Task: estimate the r2SCAN+rVV10 result for N adsorbed on clean Ir(111), coverage 7.9 nm⁻² (0.76 nm² cell) (remark: from a provisional projection).
Answer: mean ICOHP of the intact back bonds to Ir before the modification (surface Ir bonded to 1 N of the added atoms) -1.53 eV and mean ICOHP of the intact back bonds to Ir after the modification (surface Ir bonded to 1 N of the added atoms) -1.34 eV